geikielite (TiMgO3) (R-3) (temperature: 300) was studied in HSE06, where its κ_L along the highest-κ_L direction (BTE, HSE06, 300 K) equals 11.46 W m⁻¹ K⁻¹, its directionally averaged lattice thermal conductivity κ_L of the isotopically pure crystal at 300 K from the HSE06 phonon BTE equals 11.25 W m⁻¹ K⁻¹, its proportion of heat-carrying phonon scattering due to 4-phonon interactions at 300 K (Peierls-Boltzmann equation, HSE06 hybrid functional) equals 4.6 %, its Λ at κ_cum/κ_L = 0.5 (HSE06 phonon BTE, 300 K) equals 43.7 nm, its HSE06 lattice thermal conductivity in the a direction at 300 K from the phonon BTE equals 11.46 W m⁻¹ K⁻¹ and its BTE-calculated LTC along the b axis at 300 K using HSE06 equals 11.46 W m⁻¹ K⁻¹. Measurements on TiMgO3 (R-3) find a thermal conductivity of 6.7 W/(m K) (ceramic, 298 K, 1.7% porosity). Within r2SCAN, the (102) surface of Ga4Co2Mn (P4/mmm) is found to have a specific surface energy of 1.6 J/m^2. Nd2C3N6 (C2/m) was studied in r²SCAN+rVV10, where its volume per atom equals 14 Å³/atom. Within r2SCAN, LaCN2F (Cmcm) is found to have a net spin moment of 0.0 μB per atom. Within strained cells' stresses (r²SCAN+rVV10), RbMg4P3 (P4/mmm) is found to have a longitudinal (P-wave) modulus fed into AMSET of 60 GPa. Within r2SCAN, the (10-12) surface of SnBaSi3O9 (P-6c2) (remark: may be polar) is found to have a specific surface energy of 1.4 J/m^2. Cu5SnO10B2 (P21/c) was studied in r²SCAN+U, where its formation energy from the elements equals -1.5 eV per atom. The (130) surface of Sr2CdSbP (Cmc21) was studied in r²SCAN+rVV10, where its specific surface energy equals 0.7 J/m^2. chalcopyrite ZnSiAs2 (I-42d) was studied in r²SCAN with the gap of HSE06, with independent particles, where its max. principal optical refractive index extrapolated to zero photon energy equals 3.24 and its single-oscillator energy E_0 equals 4.2 eV. Sn4Ag4Nd3 (Immm) was studied in r2SCAN (remark: 4f levels left out), where its calculated energy gap equals 0.0 eV. Ce3SbTe2 (Immm) was studied in r²SCAN+rVV10, where its net spin moment equals 0.0 μB per atom. Within r2SCAN, Al5Bi3O12 (Ia-3d) is found to have an elastic shear modulus of 88 GPa and a modulus of elasticity in tension of 225 GPa. Within HSE06, MoZnN2 (P63/mmc) (carriers: electrons) is found to have an effective mass m* of electrons along the axis of smallest mass from the HSE06 hybrid functional of 0.43 m₀, a m_e* (HSE06, heaviest direction) of 0.61 m₀, an assured electron DOS mass m_de calculated with the HSE06 hybrid functional of 1.74 m₀, a HSE06 Fermi surface complexity factor for electrons of 5.9, an assured electron complexity factor (HSE06) of 5.9 and a min[E_CB2(k) − E_CB1(k)] for k near the CBM (HSE06) of 1.04 eV. Within HSE06, Ca3N2 (Ia-3) is found to have a calculated smallest direct band-gap energy E_g,dir of 2.12 eV. Experimentally, Ca3N2 (Ia-3) has a band gap of 1.55 eV (α, anti-bixbyite). SnInCuS4 (Imma) was studied in HSE06, where its κ_L along the highest-κ_L direction (BTE, HSE06, 300 K) equals 2.81 W m⁻¹ K⁻¹. Within HSE06, Cd2SiS4 (I-4) is found to have a calculated energy gap of 3.1 eV. Within r2SCAN, TlZr3O (Pm-3m) is found to have a largest atomic magnetic moment of 0.25 μB, a J_s of 0.25 T, an absolute DOS spin polarization at E_F of 6 % and an energy gain of the FM state over the most stable alternative spin configuration of 7.1 meV per magnetic atom. Within r²SCAN+rVV10, Ho3Ca2Se6 (C2/m) (remark: 4f moments left out) is found to have a net spin moment of 0.0 μB per atom. Within r²SCAN+rVV10, the (001) surface of In3Se4 (I-42m) is found to have a specific surface energy of 0.2 J/m^2. Within r2SCAN, the (10-11) surface of CaCu5-type Ni5Y is found to have a specific surface energy of 2.2 J/m^2. InPdLi2 (F-43m) was studied in r²SCAN+rVV10, where its calculated energy gap equals 0.0 eV. AlCdAgTe3 (C2221) was studied in r²SCAN+rVV10, where its ρ equals 5.52 g/cm3, its E_hull (compound itself excluded from the hull) equals 4 meV atom⁻¹ and its cohesive energy (E_coh) equals 3.06 eV per atom. ordered Ge0.125Si0.875 (R3m) was studied in HSE06, where its formation energy from the elements equals 0.0 eV per atom. Within r2SCAN, the (010) surface of GaMnSr2O5 (Ima2) is found to have an ionization energy of 5.1 eV.